Simulation summary

1. NaPbSeBr (space group P4/nmm): DD-RSH-CAM with spin-orbit coupling theoretical energy band gap 1.20 eV
2. Ba2Cd3P (space group R32): r2SCAN E_form -0.59 eV per atom